DFT results

PBE0 predicts that Ga5PAsSb3 in R3m (+0.5% strain applied along the [11-20] axis) has a volume per atom of 25.9 Å³/atom. DFT-r2SCAN predicts that ScCdGaAl in Pmmm (at the lattice parameters of ScZnGaAl) has a computed band gap of 0.00 eV.